DFT results

| Compound | Space group | System | Theory | Result |
|---|---|---|---|---|
| sodium tetrabromogallate (100) | Pnma, #62 | terminated by 2 Br, with Na beneath | r2SCAN+rVV10 | outward relaxation of surface Br atoms relative to the slab center 0.10 Å |
| NiCoCaSi$_2$ (001) | I$\bar{4}$m2, #119 | terminated by half a layer of Ca, with Si beneath | r²SCAN | outward relaxation of surface Ca atoms relative to the slab center -0.16 Å |
| AlPtTb (100) | Pnma, #62 | Tb-terminated, with Al beneath | r²SCAN | outward relaxation of surface Tb atoms relative to the slab center -0.20 Å |
| Pd$_5$Mn (10$\bar{1}$0) | P$\bar{6}$2m, #189 | terminated by 2 Pd, with MnPd beneath | r²SCAN | outward relaxation of surface Pd atoms relative to the slab center -0.07 Å |
| InPd$_2$Th$_2$ (201) | P4/mbm, #127 | Pd-terminated, with Th beneath | r²SCAN | outward relaxation of surface Pd atoms relative to the slab center -0.26 Å |
| Zr$_3$ScN (110) | Pm$\bar{3}$m, #221 | terminated by half a layer of ScZrN, with 2 Zr beneath | r²SCAN | outward relaxation of surface Sc atoms relative to the slab center -0.12 Å; outward relaxation of surface Zr atoms relative to the slab center 0.01 Å; outward relaxation of surface N atoms relative to the slab center -0.95 Å |
| Ca(H2PO4)2·H2O | P-1 | (001) surface, ending in H over H and O | r2SCAN+rVV10 | outward relaxation of surface H atoms relative to the slab center -0.70 Å |
| TbZn3 | Pnma | (101) surface, ending in TbZn over Zn | r²SCAN | outward relaxation of surface Tb atoms relative to the slab center -0.20 Å; outward relaxation of surface Zn atoms relative to the slab center 0.02 Å |
| IrRu$_3$Y$_2$ (10$\bar{1}$0) | P6$_3$/mmc, #194 | Y$_2$Ru-terminated, with 2 Ru beneath | r²SCAN | outward relaxation of surface Y atoms relative to the slab center 0.09 Å; outward relaxation of surface Ru atoms relative to the slab center -0.09 Å |
| SiAsTe3 | R-3 | (0001) surface, ending in 3 Te over Si | r2SCAN+rVV10 | outward relaxation of surface Te atoms relative to the slab center 0.01 Å |
| SnGaCa (10$\bar{1}$0) | P6$_3$/mmc, #194 | terminated by 0.5 Ca (out of 2 Ca), with Ga (out of GaSn), Sn (out of GaSn), 1.5 Ca (out of 2 Ca) and GaSn beneath | r²SCAN | outward relaxation of surface Ca atoms relative to the slab center -0.21 Å |
| KCaBe$_2$B$_2$O$_6$F (11$\bar{2}$0) | P$\bar{3}$1c, #163 | O-terminated, with O and O beneath | r²SCAN | outward relaxation of surface O atoms relative to the slab center -0.43 Å |
| SiTe$_3$ (001) | Pnma, #62 | SiTe$_3$-terminated, with SiTe$_3$ beneath | r2SCAN+rVV10 | outward relaxation of surface Si atoms relative to the slab center -0.58 Å |
| BaAlF5 | P212121 | (110) surface, ending in half a plane of F over F | r²SCAN | outward relaxation of surface F atoms relative to the slab center -0.19 Å |
| OsK$_2$COBr$_5$ (100) | Pnma, #62 | O-terminated, with Br, C and OsBr$_2$ beneath | r2SCAN+rVV10 | outward relaxation of surface O atoms relative to the slab center 0.36 Å |
| La2Al2Ge3 | C2/m | (10-1) surface, ending in Ge over Al | r²SCAN | outward relaxation of surface Ge atoms relative to the slab center -0.22 Å |
| Sc4CON2 | I4/mmm | (100) surface, ending in Sc4CON2 over Sc4CON2 | r²SCAN | outward relaxation of surface Sc atoms relative to the slab center -0.06 Å; outward relaxation of surface N atoms relative to the slab center -0.06 Å; outward relaxation of surface C atoms relative to the slab center -0.03 Å; outward relaxation of surface O atoms relative to the slab center -0.07 Å |
| Sc$_4$Se$_3$S (110) | Cmmm, #65 | terminated by half a layer of Se, with 2 Sc beneath | r²SCAN | outward relaxation of surface Se atoms relative to the slab center -0.03 Å |
| Al$_4$Co$_5$Ge (001) | P4/mmm, #123 | terminated by half a layer of Ge, with Co beneath | r²SCAN | outward relaxation of surface Ge atoms relative to the slab center -0.21 Å |
| orthorhombic barium metaniobate (110) | C222$_1$, #20 | NbO$_2$-terminated, with BaNbO$_3$ beneath | r²SCAN | outward relaxation of surface Nb atoms relative to the slab center -0.37 Å |
| Cu2NiO3 | Pmmn | (001) surface, ending in Ni over O and 2 Cu | r2SCAN+U | outward relaxation of surface Ni atoms relative to the slab center -0.24 Å |
| Ni$_8$Ge (100) | I4/mmm, #139 | terminated by half a layer of Ni$_2$Ge, with 3 Ni beneath | r²SCAN | outward relaxation of surface Ge atoms relative to the slab center -0.09 Å; outward relaxation of surface Ni atoms relative to the slab center -0.14 Å |
| Ir$_2$Si (101) | Pnma, #62 | Si-terminated, with Ir beneath | r²SCAN | outward relaxation of surface Si atoms relative to the slab center -0.20 Å |
| Y2O2(SO4) | C2/c | (310) surface, ending in O over 4 O | r²SCAN | outward relaxation of surface O atoms relative to the slab center -0.05 Å |